rhombohedral AlLuLa2O6 (space group R-3, no. 148) was studied in r2SCAN meta-GGA, where its formation enthalpy equals -3.6 eV/atom.